{"formula": "Ga_Si at the C49-TiSi₂(131)/Si(111) interface", "case": "1.3×10¹⁴/cm²", "xc": "hybrid DFT (HSE06)", "remark": "an idealized interface; the same calculation in r2SCAN failed its lab check", "energy relative to the main interface site (in place of Si, in the interior of Si) [eV]": 1.06, "energy relative to the main interface site (in place of Si, in the third atomic layer of Si) [eV]": 0.65, "energy relative to the main interface site (in place of Si, in the first atomic layer of C49-TiSi2) [eV]": 0.00, "energy relative to the main interface site (in place of Si, in the interior of C49-TiSi2) [eV]": 0.16}
{"formula": "Sc_Ni substitutional defect at the interface between NiSi(101) and Si(111)", "case": "1.95×10¹⁴/cm²", "xc": "DFT (r2SCAN)", "remark": "another sort of site lies lower; a lone dopant may differ; an idealized interface; this method failed its lab check", "energy relative to the main interface site (as an interstitial, in the interior of Si) [eV]": 2.43, "energy relative to the main interface site (as an interstitial, in the interface) [eV]": -0.31, "energy relative to the main interface site (in place of Ni, in the second atomic layer of NiSi) [eV]": 0.00, "energy relative to the main interface site (in place of Ni, in the interior of NiSi) [eV]": 2.02, "energy relative to the main interface site (in place of Si, in the interior of NiSi) [eV]": 0.83}
{"formula": "C on the shared Ge/Si sublattice at the interface of C49-TiSi₂(010) with Si₀.₅Ge₀.₅(001)", "case": "1.62×10¹⁴/cm²", "xc": "hybrid DFT (HSE06)", "remark": "another sort of site lies lower; a lone dopant may differ; an idealized interface; the same calculation in r2SCAN failed its lab check", "energy relative to the main interface site (in place of Ge, in the interior of Si0.5Ge0.5) [eV]": 0.75, "energy relative to the main interface site (in place of Si, in the third atomic layer of Si0.5Ge0.5) [eV]": 0.40, "energy relative to the main interface site (as an interstitial, in the interface) [eV]": -0.82, "energy relative to the main interface site (in place of Si, in the first atomic layer of C49-TiSi2) [eV]": 0.00, "energy relative to the main interface site (in place of Si, in the interior of C49-TiSi2) [eV]": 0.80}
{"formula": "substitutional As at the SiO₂/Si(110) interface, Si site, graded interface model", "case": "1.59×10¹⁴/cm²", "xc": "DFT (r2SCAN)", "remark": "another sort of site lies lower; a nearly equal site gives another shift; energies inside the oxide are probably several eV too high; an idealized interface; this method failed its lab check", "energy relative to the main interface site (in place of Si, in the interior of Si) [eV]": -0.02, "energy relative to the main interface site (in place of Si, in the fifth atomic layer of Si) [eV]": 0.01, "energy relative to the main interface site (in place of Si, in the second atomic layer of Si) [eV]": 0.00, "energy relative to the main interface site (in place of Si, in the first atomic layer of Si) [eV]": 1.24, "energy relative to the main interface site (in place of O, in the interface) [eV]": -0.17, "energy relative to the main interface site (in place of O, in the interior of SiO2) [eV]": 0.97}